First-principles data

Rb2CuAuCl2Br4 (space group I4/mmm), (100) surface, 3.7 Å film; HSE06; VBM depth below vacuum: 6.40 eV